[r²SCAN] V6Cr5Al (space group Immm): hyperbolic window width ΔE = 0.00 eV, C* value in CIELAB colour space = 3, L* colour parameter = 79, CIELAB red–green component = 0.00, b* = -3, smallest eigenvalue of the plasma frequency tensor = 3.24 eV
[r²SCAN] Nb3Zn3N (space group Fd-3m): hyperbolic window width ΔE = 0.00 eV, C* value in CIELAB colour space = 4, L* colour parameter = 77, CIELAB red–green component = -1, b* = 4, smallest eigenvalue of the plasma frequency tensor = 2.19 eV
[r²SCAN] La2N (space group R-3m): hyperbolic window width ΔE = 0.00 eV, C* value in CIELAB colour space = 26, L* colour parameter = 76, CIELAB red–green component = 0.00, b* = 26, smallest eigenvalue of the plasma frequency tensor = 2.39 eV
[r²SCAN] LaPd6Sn4 (space group P-6m2): hyperbolic window width ΔE = 0.00 eV, C* value in CIELAB colour space = 5, L* colour parameter = 77, CIELAB red–green component = -1, b* = 5, smallest eigenvalue of the plasma frequency tensor = 3.27 eV